Calculated properties

Within r2SCAN, the (001) face of monoclinic Ba2N3Nb (C2/c, no. 15) (terminated by N over Ba) is found to have a γ_surf of 0.73 J/m2.
Within r2SCAN, the (010) face of triclinic Cu3Mo2O9 (P-1, no. 2) (terminated by O over O and Mo) is found to have an outward displacement of the outermost O atoms relative to the slab centre of -0.04 angstrom.
Within r2SCAN, the (001) surface of LaCoO3 (Pnma) (ending in 2 O over O) is found to have an outward displacement of the outermost O atoms relative to the slab centre of -0.26 angstrom.
The (101) face of tetragonal PrRbTe4 (P4/nbm, no. 125) (terminated by Te over Te and RbPr, from the bulk band edges) was studied in r2SCAN+rVV10 (remark: 4f levels left out), where its VBM depth below vacuum equals 3.87 eV.
N on S's site in Hf3ZrS8 (R-3m) (site 18h at 0.17 0.83 0.09) was studied in HSE06 (remark: further charges may be stable), where its (1+/1-) defect level above the top of the valence band equals 0.11 eV and its (1+/1-) defect level below the bottom of the conduction band equals 1.59 eV.
Within r2SCAN+rVV10, the (10-11) face of rhombohedral ordered Sn0.5Ge0.5Te (R-3m, no. 166) (terminated by a half layer of Ge over Te) is found to have an isotropic part of the surface stress tensor (positive for tension) of -0.1 N/m.
A substitutional chlorine impurity at the oxygen site in orthorhombic Ca2O4Ti (Pnma, no. 62) (site 8d at 0.16 0.54 0.28) was studied in r2SCAN with HSE06 band edges, where its emission linewidth at room temperature for hole capture by the 0 charge state equals 0.72 eV.
A complex of a substitutional aluminum impurity at the lanthanum site and a substitutional hafnium impurity at the lanthanum site in hexagonal lanthanum(III) oxide (P-3m1, no. 164) was studied in r2SCAN, where its E_bind (isolated defects minus complex) for Al_{La}[0] + Hf_{La}[1+] ⇌ (Al_{La}-Hf_{La})[1+] equals 0.40 eV.
Within r2SCAN, the (111) face of cubic Dy2O3 (dysprosium(III) oxide) (Ia-3, no. 206) (terminated by 3 O over 3 O and 3 O) (remark: 4f levels left out) is found to have an occupied surface-state energy relative to the VBM of 0.55 eV, an empty surface state depth below E_C of 0.42 eV and an isotropic part of the surface stress tensor (positive for tension) of 0.7 N/m.
The (10-10) face of hexagonal Bi2Er6Mn (P-62m, no. 189) (terminated by Er over Bi) was studied in r2SCAN+rVV10 (remark: 4f moments left out), where its μ_loc (topmost Er atoms) equals 0.15 Bohr magnetons and its μ_loc (topmost Mn atoms) equals 3.52 Bohr magnetons.
A substitutional fluorine impurity at the selenium site in orthorhombic B2BaSe6 (Cmce, no. 64) (site 16g at 0.21 0.19 0.59) was studied in r2SCAN with HSE06 band edges, where its E_ZPL (electron capture, initial charge 0) equals 1.87 eV, its reorganisation energy λ for electron capture by a centre of charge 0 equals 0.81 eV, its mean phonon energy of the q → q − 1 electron-capture transition with q = 0 equals 31 meV, its classical barrier for nonradiative electron capture in the 0 charge state equals 0.34 eV, its peak photon energy emitted if electron capture by the 0 charge state is radiative equals 1.05 eV and its spectral width of the emission at room temperature (e⁻ capture, initial q = 0) equals 0.51 eV.
Within r2SCAN+rVV10, trigonal Cr2NiTe6 (P-31m, no. 162) is found to have an E_exfol of 22.9 meV/Å², a per-atom exfoliation energy of 100 meV per atom, an interlayer binding energy without relaxation of the isolated layer of 33.3 meV/Å², an E_exf (lower-energy stacking) of 24.6 meV/Å² and a monolayer density of states at the Fermi level of 0.25 per eV per atom.
Within HSE06, a complex of a substitutional aluminum impurity at the silicon site and an oxygen-site vacancy in tetragonal ZrSiO4 (zirconium orthosilicate) (I4_1/amd, no. 141) is found to have a (2+/1+) defect level above the top of the valence band of 0.58 eV, a (2+/1+) defect level below the bottom of the conduction band of 5.87 eV, a (1+/0) defect level above the top of the valence band of 3.94 eV, a (1+/0) defect level below the bottom of the conduction band of 2.51 eV, a (0/1-) defect level above the top of the valence band of 4.05 eV and a (0/1-) defect level below the bottom of the conduction band of 2.40 eV.
Within HSE06, a complex of a substitutional silver impurity at the zinc site and a zinc-site vacancy in zinc blende ZnS (remark: Ag_Zn–v_Zn can rearrange into a lower defect) is found to have a μ_spin(q = -1) of 0 Bohr magnetons, a μ_spin(q = -2) of 1 Bohr magnetons and a μ_spin(q = -3) of 0 Bohr magnetons.
Within r2SCAN+rVV10, the (410) face of orthorhombic Sb2SrZn (Pnma, no. 62) (terminated by ZnSb over Sr) is found to have an isotropic part of the surface stress tensor (positive for tension) of 0.6 N/m.
Within r2SCAN+U, a neutral iron-site vacancy in monoclinic F2FeO2Sb (C2/c, no. 15) (Fe-rich) is found to have a change in total magnetic moment of 4 Bohr magnetons.